DFT results

We ran PBEsol on AgInB2C2 in P-3m1 (at 3 GPa) and found that its volume is 10.7 Å³ per atom.